Calculated properties

non-crystalline In–Ga–Zn oxide with [In]:[Ga]:[Zn] = 1:3:2, O atom (of a hydroxyl; neighbours Zn at 1.91 Å (which has 4 O), Zn at 2.01 Å (4 O), Zn at 2.09 Å (5 O); H at 0.993 Å; 0.99 Å from the defect) at interstitial H (charge +1; as a hydroxyl; nearest metals Ga at 2.3 Å, Zn at 2.4 Å, Zn at 2.4 Å, Ga at 2.7 Å and Zn at 2.7 Å) by r2SCAN with a full core hole (remark: such values missed their lab check; a learned potential made the glass) -> change in oxygen K-edge X-ray absorption onset energy from that of the same atom without the defect 1.55 eV, change in oxygen K-edge X-ray absorption centroid energy from that of the same atom without the defect 0.96 eV
amorphous In-Zn-O with In:Zn = 1:2, O atom (of a hydroxyl; neighbours Zn at 2.02 Å (which has 4 O), In at 2.16 Å (5 O), In at 2.34 Å (6 O); H at 1.010 Å; 1.01 Å from the defect) at interstitial H (charge +1; as a hydroxyl; nearest metals Zn at 2.4 Å, Zn at 2.6 Å, Zn at 2.6 Å, In at 2.7 Å and In at 2.8 Å) by r2SCAN with a full core hole (remark: such values missed their lab check; a learned potential made the glass) -> change in oxygen K-edge X-ray absorption onset energy from that of the same atom without the defect 1.51 eV, change in oxygen K-edge X-ray absorption centroid energy from that of the same atom without the defect 1.08 eV